Calculated properties

With PBEsol, we obtain for Ag3As11 (space group Cm) (biaxially strained by -1% in the (001) plane) a calculated energy band gap of 0.24 eV. With DD-r2SCANH+SOC, we obtain for KNaCdSe2 (space group I-4m2) a calculated energy band gap of 2.58 eV.